Simulation summary

Q: What does DFT-PBEsol give for an ultrathin sheet of H$_2$FeO$_2$ (ε$_{biax}$ = +0.5% in plane)?
A: The largest spin moment on one atom is 3.610 μB, the energy relative to the unstrained cell is 0.006 meV/atom and the mean in-plane stress, positive in tension is 0.318 N/m.

Q: What does DFT-PBE give for LiCaVF$_6$ [P$\bar{3}$1c, trigonal] (lattice parameters set to LiCaInF$_6$ values) (remark: doubtful)?
A: The largest spin moment on one atom is 1.534 μB.